Computed values

1. orthorhombic Al₅P₂Sb₃ (space group Imm2): PET-MAD-S 1.6 (machine-learned potential) VRH shear modulus G 34.54 GPa, VRH-averaged elastic modulus E 87.01 GPa, Poisson's ratio (Hill) 0.260, calculated Vickers hardness (empirical relation) 5.215 GPa, longitudinal sound speed in the polycrystalline material 5.395 km/s, S-wave velocity of the polycrystalline material 3.074 km/s
2. orthorhombic CuSi₂P₃ (space group Imm2): PET-OMat-S+D3(BJ) (machine-learned potential) VRH shear modulus G 52.27 GPa, VRH-averaged elastic modulus E 133.9 GPa, Poisson's ratio (Hill) 0.281, longitudinal sound speed in the polycrystalline material 7.143 km/s, S-wave velocity of the polycrystalline material 3.942 km/s, Debye temperature ΘD from the average sound velocity 503.8 K
3. orthorhombic Al₄BSb₅ (space group Imm2): PET-OMAD-S (machine-learned potential) VRH shear modulus G 29.55 GPa, VRH-averaged elastic modulus E 75.37 GPa, Poisson's ratio (Hill) 0.275, calculated Vickers hardness (empirical relation) 4.462 GPa, longitudinal sound speed in the polycrystalline material 4.575 km/s, S-wave velocity of the polycrystalline material 2.548 km/s
4. Ba2LuPO6 (space group Fm-3m): MACE-MPA-0 (machine-learned potential) VRH shear modulus G 93.09 GPa, VRH-averaged elastic modulus E 230.4 GPa, C11 253.2 GPa, C12 93.01 GPa, C44 102.9 GPa, Poisson's ratio (Hill) 0.238
5. orthorhombic TaWMo₂N₄ (space group Pmm2): PET-MAD-S 1.6 (machine-learned potential) VRH shear modulus G 124.7 GPa, VRH-averaged elastic modulus E 325.1 GPa, Poisson's ratio (Hill) 0.304, longitudinal sound speed in the polycrystalline material 5.978 km/s, S-wave velocity of the polycrystalline material 3.175 km/s, Debye temperature ΘD from the average sound velocity 485.7 K
6. SrSiAsP (space group I212121): PET-OMat-S (machine-learned potential) VRH shear modulus G 21.12 GPa, VRH-averaged elastic modulus E 55.35 GPa, ω_max(Γ) of the simulation cell 453.2 cm-1, alloy formation enthalpy from the I4̄2d parent compounds SrSiAs₂ and SrSiP₂ 7.500 meV/atom, Poisson's ratio (Hill) 0.310, longitudinal sound speed in the polycrystalline material 4.531 km/s
7. cubic Co₃PtMn₄ (space group Im3̄m): PET-OMat-S (machine-learned potential) VRH shear modulus G 81.45 GPa, VRH-averaged elastic modulus E 216.0 GPa, C11 268.5 GPa, C12 176.4 GPa, C44 119.3 GPa, Poisson's ratio (Hill) 0.326
8. B5P3AsSb (space group R3m): PBEsol VRH shear modulus G 130.5 GPa, VRH-averaged elastic modulus E 301.4 GPa, C11 329.2 GPa, C12 57.90 GPa, C13 43.25 GPa, C33 362.6 GPa
9. monoclinic Ca₂SrWO₆ (space group C2/m): PBEsol VRH shear modulus G 43.12 GPa, VRH-averaged elastic modulus E 114.9 GPa, Poisson's ratio (Hill) 0.332, longitudinal sound speed in the polycrystalline material 5.652 km/s, S-wave velocity of the polycrystalline material 2.834 km/s
10. orthorhombic MnPd₂PtO₆ (space group Cmmm): MACE-MPA-0 (machine-learned potential) (remark: doubtful: the cell is unstable against strain in DFT) VRH shear modulus G 59.64 GPa, VRH-averaged elastic modulus E 159.7 GPa, Poisson's ratio (Hill) 0.339, longitudinal sound speed in the polycrystalline material 5.556 km/s, S-wave velocity of the polycrystalline material 2.743 km/s, Debye temperature ΘD from the average sound velocity 403.8 K
11. trigonal WMo₂S₅Te (space group P3m1): SevenNet-l3i5+D3(BJ) (machine-learned potential) VRH shear modulus G 24.78 GPa, VRH-averaged elastic modulus E 65.78 GPa, C11 168.5 GPa, C12 76.26 GPa, C13 24.46 GPa, C33 67.23 GPa
12. AuSbTe (space group C2/c): PBEsol VRH shear modulus G 22.23 GPa, VRH-averaged elastic modulus E 55.92 GPa, Poisson's ratio (Hill) 0.258, longitudinal sound speed in the polycrystalline material 2.668 km/s, S-wave velocity of the polycrystalline material 1.525 km/s, Debye temperature ΘD from the average sound velocity 170.6 K
13. orthorhombic Sr₂Mg₂SeS₃ (space group Pmm2): PET-OMat-S (machine-learned potential) VRH shear modulus G 25.12 GPa, VRH-averaged elastic modulus E 64.49 GPa, ω_max(Γ) of the simulation cell 362.6 cm-1, Poisson's ratio (Hill) 0.284, longitudinal sound speed in the polycrystalline material 4.954 km/s, S-wave velocity of the polycrystalline material 2.723 km/s
14. Sr3Mn2O8 (space group R-3m): PET-OMat-S (machine-learned potential) VRH shear modulus G 32.01 GPa, VRH-averaged elastic modulus E 84.44 GPa, C11 111.0 GPa, C12 50.87 GPa, C13 54.67 GPa, C33 171.8 GPa
15. tetragonal HfV₂N (space group P4/nmm): PET-OMat-S (machine-learned potential) VRH shear modulus G 81.46 GPa, VRH-averaged elastic modulus E 215.3 GPa, C11 332.6 GPa, C12 157.0 GPa, C13 128.1 GPa, C33 319.4 GPa
16. tetragonal Co₅Al₄Sn (space group P4/mmm): MACE-MPA-0 (machine-learned potential) VRH shear modulus G 90.13 GPa, VRH-averaged elastic modulus E 231.8 GPa, C11 277.0 GPa, C12 133.9 GPa, C13 137.6 GPa, C33 254.1 GPa